According to r²SCAN, ordered Cs₁.₅Rb₀.₅PtBi₂ (Amm2, #38) has a volume of 40.9 Å³ per atom.

At the PET-MAD-S 1.6 (machine-learned potential) level, Ti2Ir2SiGe (P-6m2) shows a volume of 14.8 Å³ per atom.

At the GGA-PBEsol level, Cu₃Si (Pm3̄m, #221) shows a volume of 11.6 Å³ per atom.

According to r²SCAN, LiRhSe₂ (P3̄m1, #164) has a volume of 18.0 Å³ per atom.

At the r²SCAN level, YRu4P12 (Im-3) shows a volume of 15.3 Å³ per atom.

At the GGA-PBEsol level, CoPt₂Ge₄ (C2/m, #12) shows a volume of 15.7 Å³ per atom.

At the GFN1-xTB (tight binding) level, TiPd7 (I4/mmm) shows a volume of 15.4 Å³ per atom.

At the r²SCAN level, IrFe₄Ru₄ (I4/mmm, #139) (remark: doubtful) shows a volume of 13.1 Å³ per atom.